Crystal	Symmetry	Case	Method	Remark	Result	measured
TiGe	P4/mmm	-	WC	-	N(E) within ~0.2 eV of EF 0.814 states/eV per atom	-
YSO	Cmce	-	SevenNet-l3i5 (machine-learned potential)	-	isotropic shear modulus μ (Hill approximation) 39.76 GPa; Young's modulus (Voigt–Reuss–Hill average) 104.7 GPa; Hill-averaged Poisson ratio 0.316; polycrystalline P-wave velocity 5.734 km/s; transverse acoustic velocity vT in polycrystalline form 2.973 km/s; Debye characteristic temperature from elastic data 386.4 K	-
Ga3PAs2	Imm2	-	DFT-r2SCAN	-	atomic volume 21.9 Å³/atom	-
Cd3Mg2Te5	R3m	-	DFT-r2SCAN	-	D_calc 4.903 g/cm³; nearest-neighbor distance averaged over all atoms 2.818 Å; lattice constant a 4.614 Å; c-axis lattice parameter 56.42 Å; mean Mg-site bond distance (CN = 4) 2.808 Å	-
NbCu₂	#191	in the unit cell of NbAu₂	DFT-PBEsol	-	intrinsic resistivity at 300 K 36.1 μΩ·cm	-
ScZnGaIn	#47	-	WC+SOC	-	theoretical band-gap energy 0.00 eV	-
Be₂Hg₄TeSe₅	#8	-	DFT-r2SCAN	-	average distance between Be and its 4 nearest neighbours 2.299 Å	-
PdNiSb	#216	-	DFT-PBEsol	-	lowest optical phonon frequency at Γ (imaginary shown as negative) 140.6 cm^-1; electron-phonon coupling parameter 0.411; electron mean free path (EMFP) at 300 K 7.650 nm	-
Li2YBiTe4	P2/m	-	rev-vdW-DF2	-	reciprocal of the direction-averaged inverse hole effective mass 0.231 m_e; isotropic shear modulus μ (Hill approximation) 20.88 GPa; Young's modulus (Voigt–Reuss–Hill average) 52.26 GPa; Hill-averaged Poisson ratio 0.251; polycrystalline P-wave velocity 3.289 km/s	-
Ca4NBiTe	Cmcm	-	DFT-PBEsol	-	electron effective mass m* 0.27 m_e	-
AlAs	P42/mnm	-	evGW@r2SCAN	-	theoretical smallest direct gap 2.532 eV	AlAs (F-43m): smallest direct gap 3.13 eV (Gamma-Gamma)
Zr₃Mn₂Pd	#123	-	SevenNet-0 (machine-learned potential)	-	K0 176 GPa	-
BaPtCd₃	#107	-	DFT-HSE06	-	K0 46 GPa	-
ZrCdGa₂	#123	-	PBEsol+SOC	-	N(E) within ~0.2 eV of EF 0.305 states/eV per atom	-
Zr₂SnAsTe₂	#115	-	r2SCAN+D3(BJ)	-	formation enthalpy -0.90 eV per atom	-
CdY₂Ag	#123	-2.4% equibiaxial strain in (001)	DFT-PBEsol	doubtful: differences from other cells or methods may come from unequal k-meshes, smearings or other settings	lowest optical phonon frequency at Γ (imaginary shown as negative) 86.42 cm^-1	-
δ-Pd2Al3	P-3m1	-	DFT-PBEsol	-	lowest optical phonon frequency at Γ (imaginary shown as negative) 147.2 cm^-1	-
Ta₂NbSi₂	#127	-	HISS	-	atomic volume 15.5 Å³/atom	-
Ca₄Cl₃FAt₄	#121	-	DD-RSH-CAM	-	theoretical band-gap energy 4.77 eV	-
scandium sesquiselenide (Sc₂Se₃)	#11	-	DFT-PBEsol	-	atomic volume 23.7 Å³/atom	-
SiC3O8	C2	-	DFT-r2SCAN	-	atomic volume 9.9 Å³/atom	-
CoIrGe2Si2	R-3m	-	PET-OMat-S (machine-learned potential)	-	lowest optical phonon frequency at Γ (imaginary shown as negative) 87.81 cm^-1	-
SrGa₃Si	#107	in the unit cell of SrAl₃Si	PBEsol+D3(BJ)	-	theoretical band-gap energy 0.00 eV	-
Pb₂Sb₂O₄BrCl	#38	-	DFT-r2SCAN	-	atomic volume 19.6 Å³/atom	-